Calculated properties

formula & space group & system & method & remark & result \\
\hline
alpha-quartz GeO$_{2}$ & - & pair made of a H interstitial defect and a Hf-on-Ge substitution, charge +1, atom: Hf with 4 O at 1.91 to 2.08 Å, part of the defect & DFT-r2SCAN & - & QTAIM atomic charge of Hf in the ground state 2.60 e \\
a-HfO$_{2}$ with F coverage of 6.7 nm⁻² & - & surface Hf atom (bonded to 5 O and F, and to Cl of the adsorbate; 3.2 Å below the adsorbate-free surface's top heavy atom) beside reacted HCl (split into Cl (on Hf) and H (on O)), at a coverage of 0.84/nm² & r2SCAN on r2SCAN+rVV10 geometries & one small patch, and a learned potential made the glass; the surface is metastable, as it has a lower form; other products may be lower & atoms-in-molecules (AIM) charge on Hf in the ground state 2.64 e; final-state partial charge on Hf from Bader analysis, including the charge of the core hole 2.75 e \\
AlN(0001), with three F for every four top Al atoms & - & Hf atom (bonded to 4 N, and to 2 F of the surface) of intact adsorbed Hf(NMe2)4, coverage 1.00 per nm² & r2SCAN on r2SCAN+rVV10 geometries & the slab has an unscreened polarization field; partly dissociated, with a bond stretched by over 18%; a bond of the surface opens & atoms-in-molecules (AIM) charge on Hf in the ground state 2.47 e; final-state partial charge on Hf from Bader analysis, including the charge of the core hole 2.47 e; core-hole-induced increase in the adsorbate's Bader electron count (overestimates CT) 0.18 \\
bare Pnma-NiSi(010) (shortest cell edge along b) & - & Hf atom (bonded to 4 I, and to 3 Si and 4 Ni of the surface) of intact adsorbed HfI4, at a coverage of 0.89/nm² & r2SCAN on r2SCAN+rVV10 geometries & the thin slab distorts; the surface is metastable, as it has a lower form; partly dissociated, with a bond stretched by over 18%; at best metastable, as a reacted form is lower & atoms-in-molecules (AIM) charge on Hf in the ground state 1.69 e; final-state partial charge on Hf from Bader analysis, including the charge of the core hole 1.21 e; core-hole-induced increase in the adsorbate's Bader electron count (overestimates CT) 1.31 \\
single Hf atom on unsupported 1H-phase WSe$_{2}$ monolayer with a W vacancy and three of the Se atoms bonded to it also missing, cut from the upper face & - & in its adsorbed configuration, reached from the upper face & r2SCAN+rVV10 & - & atoms-in-molecules (AIM) charge on Hf 1.60 e; μ_Hf (Hirshfeld) 0.24 μ_B; M$_{tot}$ 2 μ_B; closest Hf–Se distance 2.58 Å; closest Hf–W distance 3.12 Å \\
TiC & No. 225 & Hf diffusion via vacancies, occupying the Ti lattice site, associated with a missing Ti atom & DFT-r2SCAN & - & net atomic charge of Hf from Bader analysis, lowest-energy state 2.02 e; magnetic moment of Hf in the lowest-energy state 0 μ_B; relaxation volume in the lowest-energy state 3.8 Å³; d$_{min}$(Hf-C) in the lowest-energy configuration 2.21 Å \\
o-phase Hf$_{0.5}$Zr$_{0.5}$O$_{2}$ with W(001) top and bottom electrodes & - & Hf atom (bonded to 4 O at 2.08 to 2.29 Å and 2 W at 3.04 to 3.12 Å; 2.2 Å from the defect's centre; 2.4 Å into the orthorhombic Hf0.5Zr0.5O2 from the electrode's outer plane that the polarization points towards) at an O vacancy (2.0 Å into the orthorhombic Hf0.5Zr0.5O2 from the electrode's outer plane that the polarization points towards) in a stack & DFT-r2SCAN & one small model of the interface & hafnium net charge from Bader partitioning of the ground-state density 1.97 e; electron gain on the core-hole atom in bands within about 1 eV of the Fermi level 0.75 \\
hafnium in place of an tungsten atom in amorphous W$_{50}$Si$_{20}$N$_{30}$ & - & mean value over the sites sampled & DFT-r2SCAN & a learned potential made the glass & atoms-in-molecules (AIM) charge on Hf 1.76 e; V$_{B}$(Hf) 12.1 Å³; local magnetic moment of Hf 0 μ_B; separation of the hafnium atom from its closest neighbor 2.07 Å \\
α-Al$_{2}$O$_{3}$ & No. 167 & pair made of a Zn-on-Al substitution and a Hf-on-Al substitution, charge 0, atom: Hf with 6 O at 2.02 to 2.05 Å, part of the defect & DFT-r2SCAN & - & QTAIM atomic charge of Hf in the ground state 2.62 e \\
bare (0001)-oriented ruthenium surface & - & Hf atom (bonded to 4 O, and to Ru of the surface) of intact adsorbed Hf(OiPr)4, at a coverage of 0.63/nm² & r2SCAN on r2SCAN+rVV10 geometries & - & atoms-in-molecules (AIM) charge on Hf in the ground state 2.29 e; final-state partial charge on Hf from Bader analysis, including the charge of the core hole 2.13 e; core-hole-induced increase in the adsorbate's Bader electron count (overestimates CT) 0.98 \\
hafnium in place of an titanium atom in amorphous Ti$_{47}$N$_{33}$O$_{20}$ & - & mean value over the sites sampled & DFT-r2SCAN & a learned potential made the glass & atoms-in-molecules (AIM) charge on Hf 2.03 e; V$_{B}$(Hf) 11.2 Å³; local magnetic moment of Hf 0 μ_B; separation of the hafnium atom from its closest neighbor 2.10 Å \\
CoSi$_{2}$ & No. 225 & Hf-on-Co substitution & DFT-r2SCAN & - & partial charge on hafnium from Bader analysis 1.23 e; magnetic moment on the Hf atom 0 μ_B; relaxation volume 15.6 Å³; nearest Hf–Si separation 2.46 Å; nearest Hf–Co separation 3.09 Å \\
β-Si$_{3}$N$_{4}$ & - & pair made of an O interstitial defect and a Hf-on-Si substitution, charge -2, atom: Hf with 5 N at 2.00 to 2.95 Å and 1 O at 2.05 Å, part of the defect & DFT-r2SCAN & - & QTAIM atomic charge of Hf in the ground state 2.37 e \\
TiB$_{2}$ & No. 191 & Hf-on-Ti substitution & DFT-r2SCAN & - & partial charge on hafnium from Bader analysis 1.70 e; magnetic moment on the Hf atom 0 μ_B; relaxation volume 4.5 Å³; nearest Hf–B separation 2.41 Å; nearest Hf–Ti separation 3.03 Å \\
TiN(001)/m-HfO$_{2}$(010)/TiN(001) (+7.5 O/nm²) & - & Hf atom (bonded to 6 O at 1.94 to 2.23 Å; 2.9 Å from the defect's centre; 3.0 Å into the monoclinic HfO2(010) from the electrode's outer plane) at H on O's site (2.0 Å into the monoclinic HfO2(010) from the electrode's outer plane) in a stack & DFT-r2SCAN & one small model of the interface; includes a wider rearrangement of the stack; atoms move off their sites & hafnium net charge from Bader partitioning of the ground-state density 2.69 e; electron gain on the core-hole atom in bands within about 1 eV of the Fermi level 0.15 \\
hafnium interstitial in amorphous Si$_{3}$N$_{4}$ & - & defect charge 0, ensemble average over cells & DFT-r2SCAN & a learned potential made the glass; the guest binds to a flaw of the glass in some cells & QTAIM charge of Hf at the start of migration 2.30 e; net spin moment at the initial site of the migration path 0.0 μ_B; shortest interatomic distance to Hf in the initial state of migration 2.03 Å; lattice strain energy of the amorphous network before the migration jump 9.36 eV \\
hafnium interstitial in amorphous Ti$_{38}$B$_{25}$N$_{37}$ & - & largest-void insertion with ionic relaxation, mean of the per-site values & DFT-r2SCAN & a learned potential made the glass & q$_{Bader}$(Hf) at the lowest-barrier saddle point 2.00 e; Bader volume of Hf at the transition state of the easiest hop 12.7 Å³; local moment on the Hf atom at the top of the lowest migration barrier 0 μ_B; nearest-neighbor distance of Hf at the saddle point of the lowest-barrier hop 2.09 Å \\